r²SCAN+rVV10 predicts that Ga/W(110) surface alloy with 0.25 ML Ga in the top layer (remark: the added element's arrangement is assumed) has a d-band center position of W in the first atomic layer, with E_F as zero of 0.07 eV.